Calculated properties

With r2SCAN + spin-orbit coupling, we obtain for holes in CaCuAs (space group P6₃/mmc) (remark: The undoped crystal's own electrons and holes change the coefficient by 10 μV/K or more up to 10¹⁹ per cm³ at 300 K, up to 10¹⁹ at 600 K and up to 10²⁰ at 900 K, and the second set's often at heavier doping and lower temperature too. Those values hang on the gap, and on giving electrons and holes the same relaxation time. r2SCAN usually makes a gap too narrow. HSE06 gives these bands a gap of 0.48 eV) a thermopower at 300 K for a doping level of 1e+18 cm⁻³ of 97 uV/K, a thermopower at 300 K for a doping level of 1e+19 cm⁻³ of 142 uV/K and a thermopower at 300 K for a doping level of 1e+20 cm⁻³ of 57 uV/K.